At the DFT (r2SCAN) level, an O atom (bonded to 1 In, 1 Ga and 1 Zn; to 2 In, 1 Ga and 1 Zn without the defect; 3.44 Å from the defect) at interstitial H (charge -1; as a hydroxyl; nearest metals Zn at 2.6 Å, Ga at 2.7 Å, In at 2.7 Å, Zn at 2.8 Å and Ga at 2.8 Å) in InGaZnO4 with an amorphous structure (remark: not checked against measurements; a learned potential made the glass; metals trap two of the electrons, and in HSE06 such forms are almost never as stable as charge +1; without the cell's charged background, about 0.2 eV higher per unit of positive charge; with the core hole its sign may differ) shows an initial-state O 1s binding-energy shift (relative to its element's mean in the defect-free film) of -0.41 eV and an initial-state O 1s binding-energy shift (relative to the same atom without the defect) of -0.61 eV.